Simulation summary

We ran ωB97M-V//ωB97X-D3(BJ) on gaseous HfCp(NH2)2⁺ (cation of: diamido(cyclopentadienyl)hafnium) and found that its spin multiplicity of the ground state is 1.

When gaseous InMe(NCO)⁻ (anion of: (isocyanato)(methyl)indium) is calculated with ωB97M-V//ωB97X-D3(BJ), the spin multiplicity of the ground state is 1.